Computed values

Pd(100) with one Pd atom 1.9 Å below the surface replaced by Pt was studied in rev-vdW-DF2, where its z(Pt) − z(top atoms of clean surface) equals -1.92 angstrom, its displacement Δr of Pt from its nominal lattice site equals 0.01 angstrom, its closest platinum–palladium contact distance equals 2.75 angstrom, its q_Bader(Pt) equals -0.12 e and its largest atomic displacement in the host lattice equals 0.01 angstrom.